First-principles data

Compound & Case & Theory & Remark & ε(+5/+1) − E_VBM, a-InGaZnO4 [eV] & E_CBM(a-InGaZnO4) − ε(+5/+1) [eV] & ε(+5/+1) − E_VBM, a-SiO2 [eV] & E_CBM(a-SiO2) − ε(+5/+1) [eV] \\
\hline
N substituting for O near the a-SiO2/a-InGaZnO4 interface & 0.3 Å into the amorphous SiO2 from interface 1, at a site bonded to 1 In + 1 Si + 1 Zn & HSE06 hybrid DFT & one site in one model; includes a wider rearrangement of the stack; not converged with the cell's size; an unsure charge correction; its depth differs with its charge; this method missed its lab check & 1.81 & 0.82 & 2.21 & 5.27 \\